Calculated properties

HSE06 (partly with r2SCAN force constants) + T-matrix and Boltzmann transport gives the point defect Cd_{Si} in 4H-silicon carbide (4H polytype, hexagonal (h) Si site, charge -2, no free-carrier scattering, 1e20 defects/cm³) (remark: the same calculation in r2SCAN missed its lab check on dopants that give free carriers; from a small supercell, whose images affect the defect strongly) an average mass-only phonon-defect scattering rate at 2 THz of 0.82 ns⁻¹, an average mass-only phonon-defect scattering rate at 3 THz of 6.2 ns⁻¹, an average mass-only phonon-defect scattering rate at 4 THz of 40 ns⁻¹, an average mass-only phonon-defect scattering rate at 6 THz of 350 ns⁻¹, an average mass-only phonon-defect scattering rate at 8 THz of 82 ns⁻¹ and an average mass-only phonon-defect scattering rate at 12 THz of 65 ns⁻¹.